Simulation summary

gallium arsenide in F-43m, coherent twin boundary with (111) as the twin plane, rotational twin, p-type, carrier concentration 2×10^20 cm^-3 by HSE06 on r²SCAN geometries (remark: not checked against measurements; the cell has little or no gap) -> fault energy per unit area 20.5 mJ/m²
zirconium in P63/mmc, growth-type intrinsic stacking fault (I1) on (0001), ε⊥ = +3% (tension positive), energies as enthalpies at the resulting constant normal stress by RPBE on r²SCAN geometries (remark: not checked against measurements) -> fault energy per unit area 136 mJ/m²
cadmium selenide in P63mc, (11-20) IDB*, after shear displacement parallel to the boundary plane, starting from the ideal structure by PBEsol on r²SCAN geometries (remark: not checked against measurements) -> fault energy per unit area 110 mJ/m²
gallium nitride in F-43m, laterally shifted antiphase boundary on (110) by LDA on r²SCAN geometries (remark: not checked against measurements) -> fault energy per unit area 1360 mJ/m²
aluminum nitride in P63mc, (11-20) IDB* by HSE06 on r²SCAN geometries (remark: not checked against measurements) -> fault energy per unit area 282 mJ/m²
copper in Fm-3m, extrinsic (extra-plane) stacking fault on (111) by PBEsol on r²SCAN geometries (remark: not checked against measurements) -> fault energy per unit area 49.2 mJ/m²
carbon in Fd-3m, coherent twin boundary with (111) as the twin plane, 3% out-of-plane compression, with work against the resulting constant stress counted in the energy by HSE06 on r²SCAN geometries (remark: not checked against measurements) -> fault energy per unit area 257 mJ/m²
scandium trialuminide in Pm-3m, (111) CSF, 1/6[11-2] translation across the fault plane by DFT (r2SCAN) (remark: this method missed its lab check) -> fault energy per unit area 572 mJ/m²
ZnSe in F-43m, coherent twin boundary on (111), a rotation twin, with 2×10²⁰ free electrons per cm³ by DFT (r2SCAN) (remark: not checked against measurements) -> fault energy per unit area 10.1 mJ/m²
boron phosphide in F-43m, (111) ISF by DFT (r2SCAN) -> fault energy per unit area 75.8 mJ/m², unrelaxed fault energy 89.4 mJ/m²
zinc sulfide in F-43m, coherent twin boundary with (111) as the twin plane, rotation twin, stretched 3% perpendicular to the twin plane, work against the corresponding constant stress counted by DFT (r2SCAN) (remark: not checked against measurements) -> fault energy per unit area 2.9 mJ/m²
RuTi in Pm-3m, (112) APB, 1/2[11-1] translation across the fault plane by RPBE on r²SCAN geometries (remark: the same calculation in r2SCAN missed its lab check) -> fault energy per unit area 1265 mJ/m²
ZnTe in F-43m, coherent twin boundary on (111), a rotation twin, with 2×10²⁰ free electrons per cm³ by HSE06 on r²SCAN geometries (remark: not checked against measurements; the cell has little or no gap) -> fault energy per unit area 10.0 mJ/m²
I2-type stacking fault in the (0001) plane of random substitutional hcp Ru0.917W0.083, solute atoms not allowed to segregate by PBEsol on r²SCAN geometries (remark: the same calculation in r2SCAN missed its lab check) -> SFE 605 mJ/m²
AuCu in P4/mmm, coherent twin boundary with (111) as the twin plane by RPBE on r²SCAN geometries (remark: not checked against measurements) -> fault energy per unit area 6.5 mJ/m²
CdS in P63mc, I2 stacking fault on (0001), under 2% tensile biaxial strain in the plane by PBEsol on r²SCAN geometries (remark: not checked against measurements) -> fault energy per unit area 12.6 mJ/m²
magnesium in P63/mmc, coherent twin boundary with (10-11) as the twin plane by LDA on r²SCAN geometries (remark: not checked against measurements) -> fault energy per unit area 90.5 mJ/m²
indium arsenide in F-43m, (111) ISF, in-plane biaxial strain of +2% (positive = tensile) by HSE06 on r²SCAN geometries (remark: not checked against measurements; the cell has little or no gap) -> fault energy per unit area 32.6 mJ/m²
Si in Fd-3m, intrinsic stacking fault on (111), with 2×10²⁰ free holes per cm³ by LDA on r²SCAN geometries (remark: not checked against measurements) -> fault energy per unit area 32.7 mJ/m²
aluminum in Fm-3m, coherent twin boundary with (111) as the twin plane, biaxially compressed by 2% in the plane by LDA on r²SCAN geometries (remark: not checked against measurements) -> fault energy per unit area 53.7 mJ/m²
indium nitride in P63mc, extrinsic (extra-plane) stacking fault on (0001) by DFT (r2SCAN) (remark: not checked against measurements) -> fault energy per unit area 126 mJ/m², unrelaxed fault energy 129 mJ/m²
ruthenium aluminide in Pm-3m, (110) APB, translation vector 1/2[1-11], after sliding laterally off the ideal structure, at a constant stress giving 3% elongation along the plane normal, with the work against it counted by PBEsol on r²SCAN geometries (remark: the same calculation in r2SCAN missed its lab check) -> fault energy per unit area 401 mJ/m²
cadmium telluride in F-43m, (110) APB, translated parallel to the fault from the ideal position, stretched 2% along both in-plane axes by HSE06 on r²SCAN geometries (remark: not checked against measurements) -> fault energy per unit area 946 mJ/m²
AuCu3 in Pm-3m, superlattice extrinsic stacking fault (SESF) on (111), formed by 1/3[-1-12] slip on both of two consecutive planes by PBEsol on r²SCAN geometries (remark: the same calculation in r2SCAN missed its lab check) -> fault energy per unit area 49.2 mJ/m²